{"compound": "amorphous SiO2 with 4.1 OH per nm²", "system": "reaction O-[C3H9Si]* + HfCp(NMe2)3 → O-Hf(C5H5)(NMe2)2* + [C3H9Si]NMe2 (HfCp(NMe2)3 = (cyclopentadienyl)tris(dimethylamido)hafnium) at a full inhibitor layer of (dimethylamino)trimethylsilane (bound by SiMe3(NMe2) + H* → SiC3H9* + C2H7N; 2.8 per nm²), 1.45 nm² cell", "method": "rev-vdW-DF2//r2SCAN+rVV10", "remark": "not checked against measurements; an unconfirmed saddle; one patch of a glass that a learned potential made; the slab has a lower form", "transition-state energy (relative to the separated reactants) [eV]": 2.21, "activation barrier (from the adsorbed state) [eV]": 2.75}